DFT results

At the DFT-r2SCAN level, MgNb4Rh5 (P4/mmm) shows a mean Bader basin volume V_Bader of Mg of 5.2 Å^3, a mean Bader basin volume V_Bader of Nb of 13.5 Å^3 and a mean Bader basin volume V_Bader of Rh of 19.1 Å^3.

According to r2SCAN+rVV10, CsNaHfSe3 (Cmcm) has a mean Bader basin volume V_Bader of Cs of 41.1 Å^3, a mean Bader basin volume V_Bader of Na of 9.7 Å^3, a mean Bader basin volume V_Bader of Hf of 14.7 Å^3 and a mean Bader basin volume V_Bader of Se of 41.7 Å^3.

According to DFT-r2SCAN, HfPd14Cu (P4/mmm) has a mean Bader basin volume V_Bader of Hf of 11.8 Å^3, a mean Bader basin volume V_Bader of Pd of 15.5 Å^3 and a mean Bader basin volume V_Bader of Cu of 11.5 Å^3.

At the r2SCAN+U+rVV10 level, In2VBr5 (Fmm2) shows a mean Bader basin volume V_Bader of In of 33.8 Å^3, a mean Bader basin volume V_Bader of V of 11.3 Å^3 and a mean Bader basin volume V_Bader of Br of 36.5 Å^3.

According to DFT-r2SCAN, cubic vanadium carbide has a mean Bader basin volume V_Bader of V of 7.4 Å^3 and a mean Bader basin volume V_Bader of C of 10.4 Å^3.

According to DFT-r2SCAN, YCu6Ge2 (P4/mmm, #123) has a mean Bader basin volume V_Bader of Y of 15.6 Å^3, a mean Bader basin volume V_Bader of Cu of 12.7 Å^3 and a mean Bader basin volume V_Bader of Ge of 19.1 Å^3.

According to DFT-r2SCAN, Ni6AlB3 (Cmc2_1, #36) has a mean Bader basin volume V_Bader of Ni of 11.0 Å^3, a mean Bader basin volume V_Bader of Al of 5.6 Å^3 and a mean Bader basin volume V_Bader of B of 7.9 Å^3.

At the DFT-r2SCAN level, Mg2Au4ZnGe (R-3m, #166) shows a mean Bader basin volume V_Bader of Mg of 5.6 Å^3, a mean Bader basin volume V_Bader of Au of 24.1 Å^3, a mean Bader basin volume V_Bader of Zn of 12.2 Å^3 and a mean Bader basin volume V_Bader of Ge of 17.2 Å^3.

According to r2SCAN+U, K3Ca2PuO6 (C2/m, #12) has a mean Bader basin volume V_Bader of K of 18.6 Å^3, a mean Bader basin volume V_Bader of Ca of 12.1 Å^3, a mean Bader basin volume V_Bader of Pu of 15.0 Å^3 and a mean Bader basin volume V_Bader of O of 16.2 Å^3.

According to r2SCAN+rVV10, LaTeBr (Pnma, #62) has a mean Bader basin volume V_Bader of La of 22.1 Å^3, a mean Bader basin volume V_Bader of Te of 40.2 Å^3 and a mean Bader basin volume V_Bader of Br of 28.5 Å^3.

According to DFT-r2SCAN, Sr2MgRh4Sn3 (P-4m2, #115) has a mean Bader basin volume V_Bader of Sr of 18.9 Å^3, a mean Bader basin volume V_Bader of Mg of 6.8 Å^3, a mean Bader basin volume V_Bader of Rh of 26.0 Å^3 and a mean Bader basin volume V_Bader of Sn of 23.2 Å^3.

At the DFT-r2SCAN level, tetragonal terbium phosphate shows a mean Bader basin volume V_Bader of Tb of 13.0 Å^3, a mean Bader basin volume V_Bader of P of 2.7 Å^3 and a mean Bader basin volume V_Bader of O of 14.2 Å^3.

At the DFT-r2SCAN level, Ba3CaF8 (I4/mmm) shows a mean Bader basin volume V_Bader of Ba of 23.8 Å^3, a mean Bader basin volume V_Bader of Ca of 12.3 Å^3 and a mean Bader basin volume V_Bader of F of 16.0 Å^3.

At the DFT-r2SCAN level, Sr2AgZn3Sn4 (P-4m2, #115) shows a mean Bader basin volume V_Bader of Sr of 20.7 Å^3, a mean Bader basin volume V_Bader of Ag of 23.7 Å^3, a mean Bader basin volume V_Bader of Zn of 19.8 Å^3 and a mean Bader basin volume V_Bader of Sn of 30.3 Å^3.

At the r2SCAN+rVV10 level, RbNa2NbBr8 (P-1) shows a mean Bader basin volume V_Bader of Rb of 30.6 Å^3, a mean Bader basin volume V_Bader of Na of 9.9 Å^3, a mean Bader basin volume V_Bader of Nb of 12.1 Å^3 and a mean Bader basin volume V_Bader of Br of 40.5 Å^3.

According to r2SCAN+rVV10, Ta2SiTe4 (P2_1/c, #14) has a mean Bader basin volume V_Bader of Ta of 14.9 Å^3, a mean Bader basin volume V_Bader of Si of 15.9 Å^3 and a mean Bader basin volume V_Bader of Te of 33.6 Å^3.

At the DFT-r2SCAN level, MoPd3Pt4 (I4/mmm, #139) shows a mean Bader basin volume V_Bader of Mo of 12.2 Å^3, a mean Bader basin volume V_Bader of Pd of 14.2 Å^3 and a mean Bader basin volume V_Bader of Pt of 16.5 Å^3.

According to r2SCAN+rVV10, C14H18N2OS (P-1, #2) has a mean Bader basin volume V_Bader of C of 9.8 Å^3, a mean Bader basin volume V_Bader of H of 6.6 Å^3, a mean Bader basin volume V_Bader of O of 13.3 Å^3, a mean Bader basin volume V_Bader of N of 12.3 Å^3 and a mean Bader basin volume V_Bader of S of 31.8 Å^3.

At the DFT-r2SCAN level, Fe3Ni3Ga2 (Pmmm, #47) shows a mean Bader basin volume V_Bader of Fe of 11.2 Å^3, a mean Bader basin volume V_Bader of Ni of 12.1 Å^3 and a mean Bader basin volume V_Bader of Ga of 12.2 Å^3.

At the DFT-r2SCAN level, SrCd2 (Imma, #74) shows a mean Bader basin volume V_Bader of Sr of 22.0 Å^3 and a mean Bader basin volume V_Bader of Cd of 32.5 Å^3.

According to DFT-r2SCAN, TlHSeO4 (P21/m) has a mean Bader basin volume V_Bader of Tl of 30.7 Å^3, a mean Bader basin volume V_Bader of H of 1.2 Å^3, a mean Bader basin volume V_Bader of Se of 8.3 Å^3 and a mean Bader basin volume V_Bader of O of 16.8 Å^3.

At the DFT-r2SCAN level, AgAuZn (P6_3/mmc, #194) shows a mean Bader basin volume V_Bader of Ag of 16.3 Å^3, a mean Bader basin volume V_Bader of Au of 20.8 Å^3 and a mean Bader basin volume V_Bader of Zn of 12.0 Å^3.

At the DFT-r2SCAN level, K2PtS2 (Immm) shows a mean Bader basin volume V_Bader of K of 20.5 Å^3, a mean Bader basin volume V_Bader of Pt of 24.1 Å^3 and a mean Bader basin volume V_Bader of S of 27.8 Å^3.

At the DFT-r2SCAN level, NbRuCuSn (F-43m, #216) shows a mean Bader basin volume V_Bader of Nb of 14.2 Å^3, a mean Bader basin volume V_Bader of Ru of 18.9 Å^3, a mean Bader basin volume V_Bader of Cu of 12.6 Å^3 and a mean Bader basin volume V_Bader of Sn of 17.5 Å^3.